DFT results

low-density amorphous InGaZnO4 (mass density 5.53 g/cm³) containing an H_i defect, 168-atom sample no. 3, Fermi level at the conduction band minimum, against ½H2 by DD-PBE0 (remark: a learned potential made the glass; the activation energy is too high, to judge by measurements; the highest saddle's energy is only estimated) → E_form,min + E_mig (long-range), charge +1 0.87 eV